Computed values

Fe5In2Si (Fmmm), on the lattice of Fe5Al2Si by r2SCAN => density of states within about 0.4 eV of the Fermi level 0.823 states/eV per atom, spin polarisation near the Fermi level -21.35 %, largest spin moment on one atom 2.398 μB
tetragonal CoMnYGe$_{2}$ (I$\bar{4}$m2) by PBEsol => volume 15.8 Å³ per atom
Pt2Ge2TeSe (P21), +2% uniaxial strain along [010] by PET-OMAD-S (machine-learned potential) => energy relative to the unstrained cell 4.276 meV/atom, uniaxial stress, positive in tension 3.535 GPa
orthorhombic Sn$_{3}$Si$_{6}$C (Imm2), +1% biaxial strain in (001), no Poisson relaxation by WC (remark: doubtful: the k-mesh, or the interpolation on it, may be too coarse) => density of states within about 0.2 eV of the Fermi level 0.132 states/eV per atom
trigonal Zr$_{4}$S$_{2}$Se$_{5}$Te (P3m1), (0001) in-plane biaxial strain of -1.5% by sX-LDA => density of states within about 0.4 eV of the Fermi level 0.161 states/eV per atom
orthorhombic Y$_{4}$SbTe$_{3}$ (Cmmm) by SevenNet-l3i5 (machine-learned potential) => shear modulus (Hill average) 19.94 GPa, Young's modulus (Hill average) 53.48 GPa, Poisson's ratio (Hill average) 0.341, longitudinal speed of sound in a polycrystal 3.709 km/s, transverse speed of sound in a polycrystal 1.823 km/s, elastic Debye temperature 196.7 K
orthorhombic GaCoGe (Pnma), (001) in-plane biaxial strain of -2.25% by PBEsol => density of states within about 0.4 eV of the Fermi level 0.580 states/eV per atom, energy relative to the unstrained cell 8.810 meV/atom, mean in-plane stress, positive in tension -4.684 GPa
tetragonal Y$_{2}$SeO$_{6}$ (I$\bar{4}$2m) by HSE06 => calculated band gap 5.71 eV
tetragonal CuRb$_{5}$O$_{2}$Te (P4/mmm) by PBEsol => energy of formation -1.06 eV per atom
cubic YCd (Pm$\bar{3}$m) by PBEsol (remark: without LO-TO splitting) => top optical phonon 129 cm⁻¹
orthorhombic PdCs$_{2}$O$_{2}$ (Immm) by PET-OMat-S (machine-learned potential) => volume 21.1 Å³ per atom
monoclinic Zn$_{2}$Ba$_{4}$PNAs$_{2}$ (Pm) by r2SCAN => lattice constant a 7.346 Å, lattice constant b 4.293 Å, lattice constant c 9.564 Å, density 5.032 g/cm³, mean distance to the nearest neighbour 2.502 Å, β of the conventional cell 106.8 °
trigonal Al$_{3}$InSbAs$_{3}$ (P3m1), (0001) in-plane biaxial strain of -1% by HSE06 => calculated smallest direct gap 1.223 eV, energy relative to the unstrained cell 2.390 meV/atom, mean in-plane stress, positive in tension -1.496 GPa
rhombohedral Sn$_{3}$Co$_{8}$Cu$_{4}$Si (R$\bar{3}$m), at a pressure of 2 GPa by PBEsol => net moment 0.02 μB per atom
orthorhombic MoCa$_{2}$O$_{4}$ (Cmce), at a pressure of 8 GPa by r2SCAN => volume 12.2 Å³ per atom
Zn2SnO4 (C2/m) by MACE-MPA-0 (machine-learned potential) => volume 13.1 Å³ per atom
tetragonal Ta$_{2}$Si (I4/mcm) by AM05 (remark: doubtful: it includes the strain energy of another functional's geometry) => energy of formation -0.63 eV per atom [lab value: formation enthalpy = -125.5 kJ/mol (298 K)]
hexagonal GaPdSr (P$\bar{6}$2m) by r2SCAN => density of states within about 0.2 eV of the Fermi level 0.514 states/eV per atom, elastic constant C11 59.41 GPa, elastic constant C12 62.27 GPa, elastic constant C13 52.89 GPa, elastic constant C33 102.5 GPa, elastic constant C44 34.28 GPa
half-Heusler TiPtGe (F-43m), +1.5% uniaxial strain along [110] by HSE06 => calculated band gap 1.58 eV
LaTiNi2Ge2 (P-3m1) by PET-OMat-S (machine-learned potential) => elastic constant C44 50.44 GPa, Poisson's ratio (Hill average) 0.282, longitudinal speed of sound in a polycrystal 4.995 km/s, transverse speed of sound in a polycrystal 2.754 km/s, elastic Debye temperature 351.8 K
orthorhombic Ir$_{2}$Au$_{3}$PtFe$_{2}$ (Pmmm), (010) in-plane biaxial strain of -1.6% by PBEsol => density of states within about 0.2 eV of the Fermi level 1.015 states/eV per atom, spin polarisation near the Fermi level -47.99 %, largest spin moment on one atom 3.137 μB, energy relative to the unstrained cell 6.490 meV/atom, mean in-plane stress, positive in tension -4.493 GPa
cubic PdLuLiGe (F$\bar{4}$3m) by r2SCAN => calculated band gap 0.49 eV
cubic InN by PBEsol => energy relative to the R3m structure 4.06 meV/atom
monoclinic SnGe (C2/m) by revTPSS (remark: doubtful) => mean Fermi velocity 8.802 10⁵ m/s